Simulation summary

Q: What does r²SCAN give for Ru replacing Al at the coincidence interface between RuAl(110) and Ti(0001) (most stable site, one antisite atom per 1.26 nm², matched at 10:18 surface cells, rotated by 5.3°, Ti strained by -2.2% and -4.2%) (remark: an idealized interface, with no sites tried inside the Ti; a lower structure may exist; a lower, rearranged form isn't counted)?
A: The smallest Ru-Ti interatomic spacing involving the antisite atom is 2.48 angstrom, the d_min(Ru-Ru) from the antisite atom is 2.62 angstrom, the smallest Ru-Al interatomic spacing involving the antisite atom is 2.94 angstrom, the Hirshfeld-partitioned magnetic moment of the antisite Ru is 0.00 μ_B and the Voronoi volume at the Ru antisite site is 14.0 Å³.